Computed values

Au2Cu3 (R-3m); EAM (force field); cell volume per atom: 14.8 A^3/atom
Ti3VIn2 (P4/mmm), P = 10 GPa; HISS+SOC; cell volume per atom: 16.2 A^3/atom
Co2NiAl3 (C2/m), -4.5% biaxial strain in the (001) plane; PET-OMat-S (machine-learned potential); cell volume per atom: 11.7 A^3/atom
CdBe4S2Se3 (Imm2), -3% [010] uniaxial strain; PET-OMat-S (machine-learned potential); cell volume per atom: 17.9 A^3/atom
LaAuS2 (Pmma); HISS; cell volume per atom: 25.4 A^3/atom
Zr4S5Se3 (Pm); GFN1-xTB (tight binding) (remark: doubtful: it relaxed to a cell whose proportions differ from the given one's by over 8%); cell volume per atom: 22.8 A^3/atom
BeZn5SSe5 (Pm); r2SCAN; cell volume per atom: 21.2 A^3/atom
ZrVSb (I4/mmm); PBEsol; cell volume per atom: 19.0 A^3/atom
YAu5 (F-43m); BLYP; cell volume per atom: 21.4 A^3/atom
CdHg5Se2Te4 (Cm), P = 2 GPa; MACE-MPA-0 (machine-learned potential); cell volume per atom: 33.2 A^3/atom
Ta8AlGaGe2 (P422); r²SCAN+SOC; cell volume per atom: 16.8 A^3/atom
Au5Al3 (Cmmm); HSE06; cell volume per atom: 16.5 A^3/atom
Mg2LaZn2 (I4/mmm); TM; cell volume per atom: 22.2 A^3/atom
MgZnZr6O2 (Fm-3m); r2SCAN; cell volume per atom: 17.7 A^3/atom
CaYB4 (P6/mmm); revTPSS; cell volume per atom: 12.1 A^3/atom
Au2Zn3 (R-3m); HSE06; cell volume per atom: 15.8 A^3/atom